Computed values

Sr2CoSi2O7 in P-421m
functional: harmonic phonons (r2SCAN+U, with PBEsol+U's Born charges)
softest zone-centre optic mode frequency (r²SCAN+U, negative when imaginary): 72 cm-1
ω_max(Γ) (r2SCAN+U, no LO-TO splitting): 1010 cm-1
lowest vibrational frequency among modes that double the unit cell (r2SCAN with Hubbard U, negative for an unstable mode): 58 cm-1
largest imaginary phonon frequency (r2SCAN+U, reported as negative, 0 if none): 0 cm-1
phonon ω_max (r2SCAN+U): 1064 cm-1
average phonon frequency (r2SCAN+U): 415 cm-1

α-NaFeO2 in R-3m
functional: harmonic phonons (r2SCAN+U, with PBE+U's Born charges)
softest zone-centre optic mode frequency (r²SCAN+U, negative when imaginary): 176 cm-1
ω_max(Γ) (r2SCAN+U, no LO-TO splitting): 550 cm-1
lowest vibrational frequency among modes that double the unit cell (r2SCAN with Hubbard U, negative for an unstable mode): 86 cm-1
largest imaginary phonon frequency (r2SCAN+U, reported as negative, 0 if none): 0 cm-1
phonon ω_max (r2SCAN+U): 586 cm-1
average phonon frequency (r2SCAN+U): 326 cm-1